First-principles data

formula; space group; case; observed; theory; result
FeRhO3; #194; -; -; r²SCAN+U; cell volume per atom 10.8 Å³ per atom
CoBe3; #194; -; -; r²SCAN; "theoretical density 4.37 g/cm3; decomposition energy (negative if stable) 39 meV atom⁻¹; cohesive energy of the solid 4.22 eV per atom; N(E_F) 0.41 per eV per atom"
cubic double perovskite Ba2ZnUO6; -; -; -; HSE; calculated VBM–CBM gap 3.62 eV
Ca2ScInS4; #65; -; -; HSE; calculated minimum vertical gap between the valence and conduction bands 1.69 eV
CuCl2; C2/c; -; CuCl2 (C2/m): density 3.386 g/cm³ (anhydrous), cohesive energy 2.85 eV per atom (heats of formation); r²SCAN; "theoretical density 3.29 g/cm3; decomposition energy (negative if stable) 33 meV atom⁻¹; cohesive energy of the solid 2.88 eV per atom"
K2CoH7; #8; non-spin-polarized; -; r²SCAN; ΔH_f -0.20 eV per atom
MnAlSi; P4mm; -; -; GGA-PBE; ΔH_f -0.35 eV per atom
Hg3O2I; #12; -; -; r²SCAN+D4; cell volume per atom 23.3 Å³ per atom
Sr4CrOsTc2O12; P4/m; -; -; r²SCAN+U; "largest local moment 2.29 μB; saturation magnetisation μ_0M_s 0.00 T"
cubic perovskite BaSiO3; -; -; -; r²SCAN; cell volume per atom 10.9 Å³ per atom
Re3Be2Si4; Fddd; -; -; r²SCAN; magnetization M 0.00 μB/atom
Mn3Al2Si3O12; #230; -; bulk modulus 170.7 GPa (garnet, 298 K, isothermal, Hill average from single-crystal constants, resonance); r²SCAN+U; compression modulus 179 GPa
Ca5Sb3H; P63/mcm; -; -; GGA-PBE; ΔH_f -0.98 eV per atom
ScWO3; #161; -; -; r²SCAN+U; "max. AM spin splitting 0.21 eV; average altermagnetic (AM) splitting of opposite-spin bands 0.033 eV; altermagnetic (AM) stabilisation energy ΔE = min(E_non-AM) − min(E_AM) 21.3 meV per magnetic atom"
Rb2LiBiBr6; #12; -; -; HSE; calculated VBM–CBM gap 2.02 eV
LiGdW2O8; I-4; -; -; r²SCAN+U; ΔH_f -2.65 eV per atom
Rb2PdI5; #12; -; -; r²SCAN; calculated VBM–CBM gap 0.00 eV
Ta4Os4Ir5Pt3; #111; -; -; GGA-PBE; ΔH_f -0.52 eV per atom
WMoOBr3Cl4; #1; -; -; r²SCAN+rVV10; "largest local moment 1.91 μB; saturation magnetisation μ_0M_s 0.00 T"
GdRuOs; #74; -; -; r²SCAN; "G 30 GPa; E-modulus 85 GPa"
Gd3NCl6; #12; -; -; r²SCAN+rVV10; calculated minimum vertical gap between the valence and conduction bands 3.46 eV
Li4CrF7; #216; -; -; constrained RPA (on PBEsol's bands without spin); "cRPA Hubbard U for the frontier d bands 7.3 eV; Hund's exchange J_H of the frontier d bands from constrained RPA 0.52 eV; cRPA U/W ratio of the frontier d bands 67.36; interionic electron-transfer cost normalised to the hopping-induced spread of the orbitals 73.90"
tetragonal LiYO2; -; -; -; GGA-PBE; magnetization M 0.00 μB/atom
(Se5S3)(Br2)2; Cm; -; -; HSE; calculated minimum vertical gap between the valence and conduction bands 2.75 eV